With PBE0, we obtain for Al on Si's site next to interstitial K in alpha-quartz SiO2 (P3221) (remark: the host may rearrange around Al_Si–K_i(-2); some electrons of Al_Si–K_i(-2) may be the host's own; the host may rearrange around K_i(-1)) a binding energy of the complex ((Al_Si–Kᵢ)²⁻ formed from Al_Si⁻ + Kᵢ⁻, energy released on pairing) of 0.01 eV. With r2SCAN, we obtain for a pair made of zirconium-site silicon and the fluorine interstitial (Si_Zr–Fᵢ) in m-zirconium(IV) oxide (remark: Si_Zr–F_i can rearrange into a lower defect; the host may rearrange around Si_Zr–F_i(+2); F_i(+1) can rearrange into a lower defect; F_i can rearrange into a lower defect) a binding energy of the complex ((Si_Zr–Fᵢ)²⁺ formed from Si_Zr⁺ + Fᵢ⁺, energy released on pairing) of 0.11 eV. Calculations on a pair made of silicon-site gallium and the oxygen interstitial (Ga_Si–Oᵢ) in 4H-carborundum with r2SCAN yield a binding energy of the complex ((Ga_Si–Oᵢ)⁺ formed from Ga_Si⁰ + Oᵢ⁺, energy released on pairing) of 1.02 eV, a binding energy of the complex ((Ga_Si–Oᵢ)⁰ formed from Ga_Si⁻ + Oᵢ⁺, energy released on pairing) of 0.93 eV, a binding energy of the complex ((Ga_Si–Oᵢ)⁻ formed from Ga_Si⁻ + Oᵢ⁰, energy released on pairing) of -0.26 eV and a binding energy of the complex ((Ga_Si–Oᵢ)³⁻ formed from Ga_Si⁻ + Oᵢ²⁻, energy released on pairing) of -0.90 eV. Calculations on a pair made of zinc-site silicon and a vacant oxygen site (SiZn–VO) in zinc monoxide (ZnO) with HSE06 yield a binding energy of the complex ((Si_Zn–Va_O)²⁺ formed from Si_Zn²⁺ + Va_O⁰, energy released on pairing) of -1.16 eV.